With Meep, on r2SCAN+U with the gap of HSE06, we obtain for Fe2O(SO4)2 (C2/m) (gap: HSE06, wavelength: 276, period: 110, width: 33, height: 167) a WGP extinction ratio at 276 nm of 12.1 dB and a transmission of the wire grid at 276 nm of 62 %.
Calculations on Y2Pt2O7 (Fd-3m) (gap: HSE06, wavelength: 276, period: 100, width: 30, height: 150) with Meep, on r2SCAN with the gap of HSE06 yield a WGP extinction ratio at 276 nm of 8.0 dB and a transmission of the wire grid at 276 nm of 77 %.